DFT results

r2SCAN run on dhcp Pd in P63/mmc finished: avg. Fermi velocity v_F = 2.396 10⁵ m/s, ħω_p (directional average) = 5.829 eV, in-plane Drude plasma frequency = 6.346 eV, directionally averaged resistivity–mean free path product = 4.851 10⁻¹⁶ Ω m², resistivity–mean free path product in the basal plane = 4.181 10⁻¹⁶ Ω m², c-axis resistivity–mean free path product = 7.136 10⁻¹⁶ Ω m²; vs experimental value: Pd (Fm-3m): plasma energy 6.5 eV (crystalline, Drude fit), plasma energy 5.67 eV (from infrared Drude fit, optical)
r2SCAN run on ordered Mg0.5Zn0.5Zr in P4/mmm (remark: doubtful) finished: avg. Fermi velocity v_F = 3.535 10⁵ m/s
HSE06 run on W2CuGa in Pmmm (remark: doubtful) finished: avg. Fermi velocity v_F = 6.399 10⁵ m/s
HSE06 run on Zr2C in P-3m1 (remark: doubtful) finished: avg. Fermi velocity v_F = 4.303 10⁵ m/s
LDA run on SrCaZnGa in F-43m, in the SrCaMgGa lattice (remark: doubtful) finished: avg. Fermi velocity v_F = 5.671 10⁵ m/s
vdW-DF2 run on ZrIr2Li in P4/mmm, on the lattice of ZrIr2Zn (remark: doubtful) finished: avg. Fermi velocity v_F = 4.084 10⁵ m/s
WC run on SrLa in P-3m1, on the lattice of CaLa (remark: doubtful) finished: avg. Fermi velocity v_F = 2.048 10⁵ m/s
PBEsol run on CaZrPd2 in P4/mmm (remark: doubtful) finished: avg. Fermi velocity v_F = 4.370 10⁵ m/s
PBEsol run on ordered Ba0.5Ca0.5 in Fd-3m, in the BaSr lattice (remark: doubtful) finished: avg. Fermi velocity v_F = 1.891 10⁵ m/s
HSE06 run on CV2 in P-3m1 (remark: doubtful) finished: avg. Fermi velocity v_F = 2.804 10⁵ m/s
WC run on MoNi2Cu in P4/mmm, in the MoPt2Cu lattice (remark: doubtful) finished: avg. Fermi velocity v_F = 3.276 10⁵ m/s
OFR2 run on beta-ZrSi in Cmcm (remark: doubtful) finished: avg. Fermi velocity v_F = 4.781 10⁵ m/s